Compound  Space group  Case  Functional  Remark  Result
amorphous InGaZnO4 cooled from the melt at 270 K/ps  -  Ga atom (bonded to 4 O; 3.30 Å from the defect) at an O vacancy holding two H (charge +2; as one H on metal and a hydroxyl; the missing O was bonded to 1 In, 1 Ga and 2 Zn; nearest metals Ga at 1.8 Å, In at 2.1 Å, Zn at 2.4 Å, Zn at 2.5 Å and In at 3.5 Å)  LAK on r2SCAN geometries  such values missed their lab check; a learned potential made the glass; the sign means little, as η is near 1  quadrupole coupling C_Q of ⁷¹Ga -6.7 MHz
gaseous Ru(NMe2)2⁺  -  doublet, cation of: bis(dimethylamido)ruthenium  ωB97M-V//ωB97X-D3(BJ)  -  electronic energy of the quartet relative to the doublet 0.24 eV
bare Al(110)  -  recoil ejection of Al from the surface, kick along the outward normal to the Al atom, which has 7 Al-Al bonds to the surface and is outermost, 0.90 nm² cell at 0 K  r2SCAN+rVV10 on r2SCAN geometries  the same calculation in r2SCAN missed its lab check on differences between elements' cohesive energies  frozen-atom removal energy (to take neutral Al far away with every atom frozen) 4.00 eV
C at a (11-21)[1-100] STGB in hcp Ru  -  interstitial, 4.77 solute atoms per nm²  r2SCAN  -  shortest C-Ru distance 1.95 Å; Bader charge of the C solute -0.85 e; expansion normal to the boundary, relative to the clean one 0.29 Å
amorphous mixed oxide of indium, gallium and zinc in the atomic proportions 2:1:3  -  Ga atom (with a share of the trapped electrons; neighbours O at 1.85, 1.93 and 1.98 Å; nearest metal Ga at 2.41 Å; 4.66 Å from the defect) at interstitial H (charge -1; as a hydroxyl; nearest metals Ga at 2.4 Å, Zn at 2.5 Å, Zn at 2.5 Å, In at 2.5 Å and Zn at 2.6 Å)  HSE06 on r2SCAN geometries  such values missed their lab check; a learned potential made the glass; it may ionize in a larger cell; metals trap two of the electrons, and in HSE06 such forms are almost never as stable as charge +1; includes a lasting rearrangement of the glass  quadrupole coupling C_Q of ⁷¹Ga -34.5 MHz; field-gradient asymmetry η 0.34
A-La2O3  -  Au(i) center  r2SCAN with HSE06 band edges  a further charge may be stable; a lower state may be missing  highest stable charge 3 e; lowest stable charge -1 e
O-vacancy complex with 2 N in place of 2 neighboring O, near the interface between amorphous HfO2 and the amorphous In2O3 beneath it  -  1.3 Å into the amorphous In2O3 from interface 1  HISS  one site in one model; shallow levels aren't counted; a nearby site is lower; a lower state of another sort isn't counted  stable charge with the Fermi level at the VBM of amorphous In2O3 4 e; stable charge with the Fermi level at the CBM of amorphous In2O3 0.00 e
NH3(ads) → NH2(ads) + H(ads) on Ir(111) at a F precoverage of 7.8 nm⁻²  -  1.03 nm² cell  r2SCAN+rVV10//rev-vdW-DF2  the same calculation in rev-vdW-DF2 missed its lab check on clean surfaces' barriers; any barrier to entering the layer is left out  energy of the transition state relative to the gas-phase reactant -0.73 eV
amorphous mixed oxide of indium, gallium and zinc in the atomic proportions 1:4:1  -  hydroxyl's H at interstitial H (charge +1)  HSE06 on r2SCAN geometries  such values missed their lab check, which had only other elements; a learned potential made the glass; some sites include a lasting rearrangement of the glass  size of the quadrupole coupling C_Q of ²H (mean over 8 sites) 0.251 MHz; size of the quadrupole coupling C_Q of ²H (lowest of 8 sites) 0.150 MHz; size of the quadrupole coupling C_Q of ²H (highest of 8 sites) 0.291 MHz; scatter (1σ) of the size of the quadrupole coupling C_Q of ²H (over 8 sites) 0.051 MHz
F/GaN(10-10) with 18.3 F atoms nm⁻² adsorbed on the originally clean surface  -  removal of one surface atom as GaF3(g), 0.99 nm² cell  HSE06//r2SCAN+rVV10  not checked against measurements; a rebuilt layer, which a real surface needn't reach; an upper bound  removal energy (at the easiest site found, with any ligands taken from the surface) 2.26 eV
N at the asymmetric 82° grain boundary (-1 3 -2)/(-1 0 1) in C54 TiSi2  -  lowest arrangement found, 4.97 solute atoms per nm², with a the shortest axis and c the longest  LAK + Landauer transport  the same calculation in r2SCAN missed its lab check on pure metals' clean boundaries; the solute changed the boundary's structure; a lower structure may exist  specific resistance added to the clean boundary's 0.32 fΩ m²; specific resistance 2.30 fΩ m²; mean electron reflection probability (incident from the (-1 3 -2) grain) 59.1 %; mean electron reflection probability (incident from the (-1 0 1) grain) 60.0 %; Landauer conductance per area 0.2594 ×10¹⁵ S/m²
Ti(OiPr)4 adsorbed on TiN(111), with a full layer of O in the places of the next N  -  coverage 0.68 per nm², intact  vdW-DF2  not checked against measurements; an idealized termination; a bond of the surface opens  adsorption energy (negative if bound) -2.42 eV
Si-I  -  Sn(Si)-C(i), charge +1, spin 1/2, about Cs symmetry, nucleus: Sn with 4 Si at 2.55 to 2.70 Å, part of the defect, 3.88 Å from the atom with the most spin  DD-PBE0 on HSE06 geometries  sensitive to the k-mesh  net spin on the atom (in its Voronoi cell) 0.000 electrons
α-quartz SiO2  P3221  interstitial O, in its lowest form at each charge  DD-r2SCAN  the supercell may bias an open shell's anisotropy; not checked against measurements  lowest principal value of the elastic dipole (positive if it expands the crystal) (charge -1, Fermi level at the valence band top) -2.2 eV; middle principal value of the elastic dipole (positive if it expands the crystal) (charge -1, Fermi level at the valence band top) 1.1 eV; highest principal value of the elastic dipole (positive if it expands the crystal) (charge -1, Fermi level at the valence band top) 7.5 eV
non-polar orthorhombic (Pbcn) HfO2 with In on 6.25% of the cation sites and Nb on 6.25% of the cation sites  -  stress-free, one quasi-random Hf28In2Nb2O64 cell  LDA  not checked against measurements  energy relative to the polar Pca21 phase 106.1 meV per formula unit
CH3CH2CHC adsorbed on Pt(111)  -  -  rev-vdW-DF2  this method missed its lab check  formation energy (against CH4(g) and H2(g)) 2.48 eV
gas-phase reaction MoCpEt(CO)3 + NH3 → MoEt(NH2)(CO)3 + CpH  -  -  ωB97M-V//PBE0-D3(BJ)  not checked against measurements  reaction enthalpy at 298 K 194.1 kJ/mol; Gibbs energy of reaction at 298 K and 1 bar 183 kJ/mol; Gibbs energy of reaction at 500 K and 1 bar 174 kJ/mol; Gibbs energy of reaction at 700 K and 1 bar 165 kJ/mol
beta-Si3N4  -  Mn(Si) center, charge -1, spin 2, about Cs symmetry, nucleus: Mn with 4 N at 1.85 to 1.93 Å, part of the defect and with the most spin  PBEsol on HSE06 geometries  -  net spin on the atom (in its Voronoi cell) 3.394 electrons
CH3NCCH2 adsorbed on Si-terminated MnP-type RhSi(011) (axes b < a < c)  -  -  detailed balance with unit sticking on optB88-vdW//rev-vdW-DF2  the same calculation in rev-vdW-DF2 missed its lab check on binding energies  log10 of the desorption rate constant in s⁻¹ (200 °C) -3.5; log10 of the desorption rate constant in s⁻¹ (300 °C) 0.4; log10 of the desorption rate constant in s⁻¹ (400 °C) 3.1
Mo self-diffusion along the Σ5 (310)[001] symmetric tilt grain boundary in bcc Mo  -  -  r2SCAN  this method missed its lab check  activation energy including any defect formation (along [001]) 2.21 eV; activation energy including any defect formation (along [1-30]) 3.18 eV; activation energy in the easiest direction minus the bulk's -2.21 eV
LuRuB4  #55  r2SCAN structure, axes c < a < b  LAK + Boltzmann transport with a constant mean free path  the same calculation in r2SCAN missed its lab check  ordinary weak-field Hall coefficient at 295 K (negative if electron-like) (field along a) -5.34 ×10⁻¹⁰ m³/C; ordinary weak-field Hall coefficient at 295 K (negative if electron-like) (field along b) -8.27 ×10⁻¹⁰ m³/C; ordinary weak-field Hall coefficient at 295 K (negative if electron-like) (field along c) -5.56 ×10⁻¹⁰ m³/C; ordinary weak-field Hall coefficient at 295 K (negative if electron-like) (averaged over directions) -6.39 ×10⁻¹⁰ m³/C
amorphous Ga2O3  -  Ga atom (neighbours O at 1.82, 1.88, 1.89 and 1.92 Å; nearest metal Ga at 3.15 Å; 4.19 Å from the defect) at an O vacancy (charge +1; the missing O was bonded to 3 Ga; nearest metals Ga at 1.8 Å, Ga at 1.8 Å, Ga at 2.8 Å, Ga at 3.1 Å and Ga at 3.6 Å)  LAK on r2SCAN geometries  not checked against measurements; a learned potential made the glass; the isotropic part lacks core polarization; this form is never the stable one in HSE06  isotropic ⁶⁹Ga hyperfine coupling 58.4 MHz; principal ⁶⁹Ga hyperfine value (smallest in size) 55.3 MHz; principal ⁶⁹Ga hyperfine value (middle in size) 55.3 MHz; principal ⁶⁹Ga hyperfine value (largest in size) 64.7 MHz
non-crystalline In-Ga oxide of metal composition In:Ga = 3:1  -  O atom (neighbours In at 2.02 Å (which has 6 O), In at 2.04 Å (5 O), In at 2.06 Å (4 O); 2.4 Å from the defect) at interstitial H (charge -1; as H on metal; nearest metals In at 1.9 Å, In at 2.0 Å, In at 3.2 Å, In at 3.4 Å and In at 3.5 Å)  HSE06 ΔSCF on r2SCAN geometries  not checked against measurements; a learned potential made the glass; usually not the lowest form at this charge; without the cell's charged background, about 0.2 eV higher per unit of positive charge  core-level O 1s binding-energy shift (relative to its element's mean in the defect-free film) -0.65 eV
a-Si2N2O with NH2, OH and NH surface densities of 1.7, 3.4 and 3.4 nm⁻²  -  GeCl4 adsorbed, 1.18 nm² cell, gas at 10 Pa  transition-state theory on optB88-vdW//r2SCAN+rVV10  not checked against measurements; includes a surface proton's move; one patch of a glass that a learned potential made; the slab has a lower form  log10 of the equilibrium fractional coverage by the intact molecule, ignoring reactions (250 °C) -6.9